r2SCAN-D4//ωB97X-D3(BJ) run on gas-phase ion-pair formation e⁻ + SbCl2(NEt2) → SbCl2⁻ + NEt2⁺ (rearranged) + e⁻ (remark: not checked against measurements; a ground state's spin is unsure) finished: thermochemical threshold energy at 0 K = 5.68 eV
r2SCAN-D4//ωB97X-D3(BJ) run on gas-phase dissociative electron attachment e⁻ + Y(NH2)(OiPr)2 → Y(NH2)(OiPr) + OiPr⁻ (remark: not checked against measurements) finished: thermochemical threshold energy at 0 K = 3.00 eV
CCSD(T)//ωB97X-D3(BJ) run on the gas-phase ion-pair formation e⁻ + Ni(O2CH)2 → Ni(O2CH)⁺ + O2CH⁻ + e⁻ (remark: not checked against measurements; a ground state's spin is unsure) finished: thermochemical threshold energy at 0 K = 9.20 eV
r2SCAN-D4//ωB97X-D3(BJ) run on gas-phase dissociative electron attachment e⁻ + YCp2(SiH3) → YCp(SiH3) + Cp⁻ (remark: not checked against measurements) finished: thermochemical threshold energy at 0 K = 2.83 eV